compound  symmetry  case  functional  change in total cell magnetization due to one vacancy [μ_B]
antifluorite K2O  Fm-3m  neutral K vacancy  r2SCAN+rVV10  0.99